First-principles data

TM run on (010) PtLa2Si2 surface in C2/m, 4.3 Å slab (remark: doubtful: it includes the strain energy of another functional's geometry) finished: surface energy = 1.42 J/m²
DFT-r2SCAN run on (100) CoIr3 surface in Imm2, 5.4 Å slab finished: calculated band gap = 0.00 eV
DFT-HSE06 run on Ga2ScLa in P4/mmm, neutral point defect V_La, 32-atom host supercell finished: density of states within about 0.4 eV of the Fermi level = 0.458 states/eV per atom
DFT-r2SCAN run on AgLaBaO4 in I4mm finished: density = 6.849 g/cm³, mean distance to the nearest neighbour = 2.194 Å, mean distance from Ag to its 6 nearest neighbours = 2.135 Å
DFT-PBEsol run on ordered In0.875Al0.125As in R3m, neutral point defect V_As (site 4 of 8), relative to the pure elements, supercell of 48 atoms (remark: doubtful) finished: formation energy = 2.37 eV
DFT-HSE06 run on Zn2Cd3Mg3O8 in Amm2, neutral point defect Zn_Mg (site 2 of 3), 32-atom host supercell finished: calculated widest gap near the Fermi level = 1.949 eV, calculated gap between filled and empty levels = 1.949 eV
DFT (LDA) run on AlZr3N in Cmcm finished: calculated band gap = 0.00 eV
DFT-PBEsol run on ordered Sc0.75Ga0.25N in Cmmm, neutral point defect V_N (next to 1 Ga and 5 Sc), relative to the pure elements, supercell of 32 atoms finished: formation energy = 3.42 eV
EV93 run on Ni4PdSc5 in P4/mmm, neutral point defect V_Ni (site 1 of 2), 40-atom host supercell finished: density of states within about 0.4 eV of the Fermi level = 0.720 states/eV per atom
DFT-HSE06 run on cinnabar-type HgO, point defect Fe_Hg, 1/12 substitution (remark: doubtful: the moment doesn't fit the electron count, so bands are partly filled on this k-mesh) finished: calculated widest gap near the Fermi level = 1.365 eV, calculated gap between filled and empty levels = 0.000 eV, net spin moment of the cell = 4.5 μB, largest spin moment on one atom = 3.933 μB [measured: undoped HgO (Pnma): band gap 2.2 eV]
DFT (LDA) run on Li6VSbO8 in P2 (remark: doubtful: it includes the strain energy of another functional's geometry) finished: energy of mixing from Li3VO4 and Li3SbO4 in the P2/c structure = 13.28 meV/atom
optB88-vdW run on (100) PtIrLa3 surface in C2/m, 14.2 Å slab finished: density of states within about 0.2 eV of the Fermi level = 0.728 states/eV per atom